Calculated properties

r2SCAN+rVV10 run on H-covered Si(001)-(2×1) with rebonded SB step edges, apart from the reacting sites, reaction P(SiH3)3(g) → P(SiH3)2* + SiH3* (dissociative adsorption) at two neighbouring rebonded atoms at a step's foot (bare Si and bare Si), 4.73 nm² supercell finished: zero-point correction to the activation barrier (from the adsorbed state) = -0.03 eV, zero-point correction to the transition-state energy (relative to the separated reactants) = 0.02 eV, zero-point correction to the adsorption energy before reaction = 0.04 eV, zero-point correction to the reaction energy (from the separated reactants to the product) = 0.04 eV